BiMoO4 (bismuth molybdenum oxide) [Pnna], neutral O vacancy, O-rich limit by DFT-r2SCAN -> energy of formation 3.82 eV
Ag2BiSbSe4 [I-4m2], neutral Bi vacancy, Bi-rich by r2SCAN+rVV10 -> energy of formation 1.00 eV
Hg4TeS3 [Pmn21], neutral S vacancy, S-rich limit by DFT-r2SCAN -> energy of formation 1.07 eV
Ti2SiN [P63/mmc], neutral N vacancy, N-rich limit by DFT-r2SCAN -> energy of formation 4.23 eV
ziesite (V2Cu2O7), neutral O vacancy, O-rich limit by DFT-r2SCAN -> energy of formation 2.29 eV
Hf2ZrN [Cmmm], neutral N vacancy, N-rich by DFT-r2SCAN -> energy of formation 4.46 eV
Sc2SiS [Cmcm], neutral S vacancy, S-rich limit by DFT-r2SCAN -> energy of formation 4.55 eV
K3Ag4Te4 (potassium silver telluride) [Pbam], neutral Te vacancy, Te-rich limit by r2SCAN+rVV10 -> energy of formation 1.12 eV
Tm-Pd-In compound TmPd15In4 [P4/mmm], neutral In vacancy, In-rich limit by DFT-r2SCAN -> energy of formation 3.45 eV
ilmenite-type MnNiO3, neutral O vacancy, O-rich limit by r2SCAN+U -> energy of formation 3.50 eV
langasite-type SnGa5La3O14, neutral La vacancy, La-rich limit by DFT-r2SCAN -> energy of formation 15.21 eV
Ag2Ga2TeSe3 [C2], neutral Ga vacancy, Ga-rich by r2SCAN+rVV10 -> energy of formation 3.27 eV
ZrK2Ge2O7 [C2/c], neutral O vacancy, O-rich limit by DFT-r2SCAN -> energy of formation 3.70 eV
Ca5Pt2 [C2/c], neutral Pt vacancy, Pt-rich by DFT-r2SCAN -> energy of formation 2.74 eV
HfZr4N6 (hafnium zirconium nitride) [C2/m], neutral N vacancy, N-rich limit by DFT-r2SCAN -> energy of formation 3.75 eV
Zr7NbN8 (zirconium niobium nitride) [Fm-3m], neutral N vacancy, N-rich limit by DFT-r2SCAN -> energy of formation 3.21 eV